alpha-MnMoO4 [C2/m] (element: O) was studied in r2SCAN+U, where its energy of a vacancy of O in a face equals 4.37 eV.
Within RPBE, a Ti3C2N(010) slab [Immm] is found to have an adsorption energy of CO by RPBE of -0.74 eV.
the Fe-Pd compound Fe2Pd5 [I4/mmm] was studied in DFT-r2SCAN, where its shear modulus equals 64 GPa and its Young's modulus equals 172 GPa.
Within DFT-r2SCAN, silver aluminum titanium oxide (AgAl16Ti7O40) [Fmm2] is found to have a bulk modulus of 200 GPa.